WC predicts that rhombohedral Ir4SbAs3Se4 (R3) (remark: doubtful: it includes the strain energy of another functional's geometry) has a ΔE_mix vs. P213 IrSbSe and P213 IrAsSe of 24.25 meV/atom.